First-principles data

substitutional Ta on the W site with an adjacent H adatom in freestanding single-layer 2H-WSe2
functional: HSE06
remark: the same atoms are lower as another defect; a lower bound, as the guest's own compounds aren't counted; not checked against measurements
neutral-state formation energy ΔHf (W-rich limit, Ta in equilibrium with bcc Ta and H with H2 gas): -0.18 eV
neutral-state formation energy ΔHf (Se-rich limit, Ta in equilibrium with bcc Ta and H with H2 gas): -2.13 eV

substitutional Mn on the W site in freestanding 2H-WS2 monolayer
functional: r2SCAN+rVV10
remark: not checked against measurements
formation energy when neutral (from α-Mn and bcc W): 1.98 eV